| Compound | Case | Theory | Remark | E_seg vs. substitutional solute in bulk Al (E_seg < 0: segregation favored) [eV] |
|---|---|---|---|---|
| Cu at the Σ5 (210)[001] symmetric tilt grain boundary in fcc Al | substituting for Al 1.3 Å from the boundary plane, one solute atom per 0.89 nm² | r²SCAN | this method missed its lab check | -0.29 |